DFT results

HSE06 run on Tl2TeCl4IBr in I4 finished: energy relative to the composition-weighted average of Tl2TeCl4I2 and Tl2TeCl4Br2 in their I4/m forms = 2.653 meV per atom